Formula  Space group  System  Functional  Remark  Formation energy [eV/atom]
Al2Ni2Zn  P4/mbm  -  PET-OMat-S (machine-learned potential)  -  -0.44
Co2Ni3Pt  Pm  -  r²SCAN  -  -0.03
CuRh5  P4/mmm  -  r²SCAN+rVV10+SOC  -  0.04
La3Mn4Sn4  Immm  -  GGA-PBEsol  not the ground state  -0.26
CuMgNiSc  F-43m  -  DFT-LDA  doubtful: it includes the strain energy of another functional's geometry  -0.26
Pd5SnY  P4/mmm  -  rMS-RPBEl  doubtful: it includes the strain energy of another functional's geometry  -0.71
MgTi3O6  R-3  -  SevenNet-l3i5 (machine-learned potential)  -  -2.86
CoGeZr  P4/nmm  -  DFT-LDA  doubtful: it includes the strain energy of another functional's geometry  -0.78
Ca8CuNi3  Pm  -  GGA-PBEsol  -  -0.10
Ga3Al2N2P3  I-4m2  -  r²SCAN  -  -0.56
MgRu5Y6  Immm  -  GGA-PBEsol  -  -0.23
CuHfPd2  I4/mmm  -  GGA-PBEsol  -  -0.65
RhMn3Te8  R-3m  -  rVV10  -  -0.20
Co4Si6Ti5Zr  Amm2  -  MACE-MPA-0 (machine-learned potential)  -  -0.80
Zr2O  Pnnm  -  MACE-MPA-0 (machine-learned potential)  doubtful: it relaxed to a cell whose proportions differ from the given one's by over 8%  -1.87
CsCaI3 (cesium calcium iodide)  R-3c  -  PET-OMat-S (machine-learned potential)  -  -1.73
OPb4S7  R3  -  MS2  doubtful: it includes the strain energy of another functional's geometry  -0.26
BiSb5Te8  Immm  -  r²SCAN  -  -0.09
BiKO5Sr2  Immm  -  r²SCAN  -  -2.11
S5Te2Zn7  Cm  -  r²SCAN  -  -0.83
HfTi3Se8  P1  -  SevenNet-l3i5+D3(BJ) (machine-learned potential)  -  -1.01
AgCd2BSe4  I-4  -  r²SCAN  -  -0.41
Hf3TiS3Se5  Pm  sheet, 1 layer  HSE06+D3(BJ)  doubtful: it includes the strain energy of another functional's geometry  -1.43
Mg2Hg2PbGe3As8  C2  -  r²SCAN  -  -0.15
Mn2Ni4Zn3  C2/m  -  HSE  doubtful: it includes the strain energy of another functional's geometry  -0.18
Al2SmZn2  I4/mmm  -  r²SCAN  not the ground state; doubtful: it includes the strain energy of another functional's geometry  -0.43
CuF6Rh  P-31c  -  GGA-PBEsol  -  -1.51
RhSr2  Fm-3m  -  r²SCAN  -  -0.12
CdCsPbRb  Ama2  -  r²SCAN  -  -0.28
SmSF  P4/nmm  -  GGA-PBEsol  -  -2.80
Al3Pd2PtZr3  P-62m  -  OFR2  doubtful: it includes the strain energy of another functional's geometry  -0.87
Nb4Rh4As3P  Pm  -  GGA-PBEsol  -  -0.75